[DFT (PBEsol)] LaYScGaC (Pmmm), (1,1) superlattice: avg. distance from La to its 2 NNs = 2.539 Å